DFT results

Calculations on In3Au2Sb (P-4m2, no. 115) with PET-OMat-S (machine-learned potential) yield a modulus of rigidity (Hill average) of 8.03 GPa, a VRH-averaged elastic modulus E of 22.82 GPa, an elastic stiffness coefficient c11 of 58.17 GPa, an elastic stiffness coefficient c12 of 43.31 GPa, an elastic stiffness coefficient c13 of 42.63 GPa and an elastic stiffness coefficient c33 of 64.04 GPa. With WC, we obtain for AlPt4Ti (Cmmm, no. 65) a mean density of states in a window of roughly ±0.2 eV centred on EF of 0.437 states/eV per atom. Calculations on Bi2Au2Ba (P2_1/m, no. 11) with DFT-HSE06 yield a mean density of states in a window of roughly ±0.2 eV centred on EF of 0.302 states/eV per atom. Calculations on Pt4In7Sn (P-43m) with PET-OMAD-S (machine-learned potential) yield a modulus of rigidity (Hill average) of 26.73 GPa, a VRH-averaged elastic modulus E of 73.52 GPa, a maximum zone-centre vibrational frequency of the computational cell of 169.6 1/cm, a PtSn2–PtIn2 mixing energy (Fm-3m endmembers as reference) of -12.24 meV per atom, a Poisson's ratio (Voigt–Reuss–Hill average) of 0.375 and a longitudinal sound speed in the polycrystalline material of 3.503 km s⁻¹. With DFT (LDA), we obtain for Cd2Be2STe3 (P-4m2, no. 115) an electron band mass of 0.11 m_0. Calculations on BiYCsH (P3m1, no. 156) (fixed CsInBiH cell) with SG4 yield a lowest zone-center optical phonon frequency (negative if imaginary) of 54.45 1/cm. Calculations on Nb2GeC MAX phase (P63/mmc) with TPSS yield a mean density of states in a window of roughly ±0.2 eV centred on EF of 0.392 states/eV per atom. With DFT-r2SCAN, we obtain for YCuTl5 (P4/mmm) a volume of 25 Å3/atom.